Computed values

Compound, Space group, System, Method, Result, experiment
NbWMo intermetallic, No. 42, -, DFT-r2SCAN, ρ_calc 12.58 g cm⁻³; energy above the convex hull of competing phases 47 meV atom⁻¹; energy of cohesion 6.73 eV/atom; N(E_F) 0.48 per eV per atom, -
Zn3CoFe8O16, R3m, -, r²SCAN+U, ρ_calc 5.29 g cm⁻³; energy above the convex hull of competing phases 3 meV atom⁻¹, -
mercury cadmium sulfide (HgCd2S3), No. 9, -, r²SCAN+rVV10, ρ_calc 5.73 g cm⁻³; energy above the convex hull of competing phases 19 meV atom⁻¹; energy of cohesion 2.68 eV/atom, -
Mn3Pt intermetallic, No. 194, -, DFT-r2SCAN, ρ_calc 10.27 g cm⁻³; energy above the convex hull of competing phases 24 meV atom⁻¹; energy of cohesion 4.30 eV/atom; N(E_F) 0.48 per eV per atom, -
tungsten manganese boride (WMn2B4), No. 71, -, DFT-r2SCAN, ρ_calc 9.37 g cm⁻³; energy above the convex hull of competing phases 37 meV atom⁻¹; energy of cohesion 5.99 eV/atom; N(E_F) 0.29 per eV per atom, -
neodymium gallium telluride (Nd4GaTe3), No. 13, -, r²SCAN+rVV10, ρ_calc 6.86 g cm⁻³; energy above the convex hull of competing phases 0 meV atom⁻¹; N(E_F) 0.32 per eV per atom, -
NaMgScWO6, No. 4, -, DFT-r2SCAN, ρ_calc 5.73 g cm⁻³; energy above the convex hull of competing phases 21 meV atom⁻¹; energy of cohesion 6.04 eV/atom, -
BaAg2GeS4, No. 121, -, r²SCAN+rVV10, ρ_calc 4.95 g cm⁻³; energy above the convex hull of competing phases -31 meV atom⁻¹; energy of cohesion 4.05 eV/atom, "density 4.93 g/cm³ (tetragonal, calculated from X-ray cell)"
Mg2ZnAl3 intermetallic, No. 166, -, DFT-r2SCAN, ρ_calc 3.02 g cm⁻³; energy above the convex hull of competing phases 24 meV atom⁻¹; energy of cohesion 2.64 eV/atom; N(E_F) 0.42 per eV per atom, -
Pb3S2Br2, No. 12, -, optB86b-vdW, ρ_calc 6.34 g cm⁻³; energy above the convex hull of competing phases 34 meV atom⁻¹, -
calcium vanadium oxide (Ca2VO3), No. 71, -, DFT-r2SCAN, ρ_calc 3.87 g cm⁻³; energy above the convex hull of competing phases 72 meV atom⁻¹; energy of cohesion 5.73 eV/atom, -
CaMnO3, Pnma, -, DFT-r2SCAN, ρ_calc 4.64 g cm⁻³; energy above the convex hull of competing phases 5 meV atom⁻¹; energy of cohesion 5.39 eV/atom, -
Ba2Mn2As2O, No. 194, -, r²SCAN+rVV10, ρ_calc 5.49 g cm⁻³; energy above the convex hull of competing phases 64 meV atom⁻¹; energy of cohesion 4.39 eV/atom, -
cadmium zinc selenide (CdZnSe2), No. 115, -, r²SCAN+rVV10, ρ_calc 5.52 g cm⁻³; energy above the convex hull of competing phases 14 meV atom⁻¹; energy of cohesion 2.87 eV/atom, -
thallium titanium oxide (Tl2Ti4O9), No. 12, -, DFT-r2SCAN, ρ_calc 5.88 g cm⁻³; energy above the convex hull of competing phases 1 meV atom⁻¹; energy of cohesion 6.07 eV/atom, -
scandium tin telluride (Sc2SnTe4), No. 12, -, DFT-r2SCAN, ρ_calc 5.31 g cm⁻³; energy above the convex hull of competing phases 24 meV atom⁻¹; energy of cohesion 4.00 eV/atom, -
MgZn3O4, Cm, -, r²SCAN+rVV10, ρ_calc 5.03 g cm⁻³; energy above the convex hull of competing phases 31 meV atom⁻¹; energy of cohesion 4.24 eV/atom, -
NdFe6Ga6 intermetallic, No. 71, -, DFT-r2SCAN, ρ_calc 7.88 g cm⁻³; energy above the convex hull of competing phases 38 meV atom⁻¹; N(E_F) 0.52 per eV per atom, -
lanthanum molybdenum oxide (LaMoO4), No. 14, -, r²SCAN+rVV10, ρ_calc 6.25 g cm⁻³; energy above the convex hull of competing phases 68 meV atom⁻¹; energy of cohesion 6.49 eV/atom, -
NaCaYMoO6, No. 4, no spin, DFT-r2SCAN, ρ_calc 4.50 g cm⁻³; energy of cohesion 5.86 eV/atom, -
post-titanite CaGe2O5, -, -, DFT-r2SCAN, ρ_calc 5.08 g cm⁻³; energy above the convex hull of competing phases -12 meV atom⁻¹; energy of cohesion 5.29 eV/atom, CaGe2O5 (phase not stated): density 4.86 g/cm³
platinum gallium boride (Pt3GaB), No. 155, -, DFT-r2SCAN, ρ_calc 15.08 g cm⁻³; energy above the convex hull of competing phases 10 meV atom⁻¹; energy of cohesion 5.66 eV/atom; N(E_F) 0.23 per eV per atom, -
barium gadolinium oxide (BaGdO2), No. 166, -, DFT-r2SCAN, ρ_calc 7.81 g cm⁻³; energy above the convex hull of competing phases 90 meV atom⁻¹; energy of cohesion 5.89 eV/atom; N(E_F) 0.30 per eV per atom, -
gold indium oxide (AuIn3O6), No. 12, -, r²SCAN+rVV10, ρ_calc 7.50 g cm⁻³; energy above the convex hull of competing phases 309 meV atom⁻¹; energy of cohesion 4.06 eV/atom, -